DFT results

the mean of r²SCAN and BEEF-vdW predicts that oxygen on a monolayer of Sc on Sc on Hf(0001) has an adsorption energy ΔE_O at θ = 1/4 ML of -6.29 eV, an energy of adsorption of additional oxygen from 1/4 up to 1/2 monolayer coverage of -6.29 eV and an energy cost of switching the first and second atomic layers with O on the surface of 0.00 eV atom⁻¹.
PET-MAD (a learned potential) predicts that a Σ = 3 (112) boundary in molybdenum with oxygen occupying interstice 2 (3-fold cell) has an average segregation energy per defect of -1.54 eV, a grain-boundary energy γ_GB of -0.0900 J/m² and a grain-boundary free volume of 0.189 Å.
r²SCAN (VASP, free layers: 2, k points: 12, layers: 4) gives oxygen adsorbed on Co(0001) strained by +2% an adsorption energy ΔE_O at θ = 1/4 ML of -2.84 eV, an energy of adsorption of additional oxygen from 1/4 up to 1/2 monolayer coverage of -2.01 eV and a differential adsorption energy of oxygen on going from 1/2 to 1 monolayer of -1.17 eV.
r²SCAN (our DFT code, on a learned potential's structure, mesh ang: 32) predicts that a (11-21) grain boundary in Ru with interstitial C at site 1 has an average segregation energy per defect of -0.52 eV and a grain-boundary energy γ_GB of 0.63 J/m².
HSE06+SOC gives the Ga-for-Ge substitution on the amorphous side of the Ti0.50(Si,Ge)0.50/Si0.5Ge0.5 junction (sample 4, site 9, local environment: 5 Ti, 1 Ge, 2 Si) a segregation energy relative to the bulk of -0.73 eV and an n-SBH change of -0.02 eV.
LDA (CP2K, on a learned potential's structure, grid ry: 600, mesh ang: 28, transmission mesh ang: 130) gives a Σ13(510) grain boundary in Mo with S in hole 1 a specific GB resistivity γ of 0.816 fΩ m².
r²SCAN (our DFT code, on a learned potential's structure, lead ang: 30, mesh ang: 28, transmission mesh ang: 130) gives an intergranular boundary parallel to (20-21) in Ru a specific GB resistivity γ of 0.476 fΩ m².
r²SCAN (VASP) gives O2 on 1 ML Rh/Ir(111) at an oxygen coverage of 1/2 ML an E_a for O2 dissociation of 0.05 eV, an energy of dissociative adsorption of O2 of -2.14 eV and a work function prior to adsorption of O2 of 6.30 eV.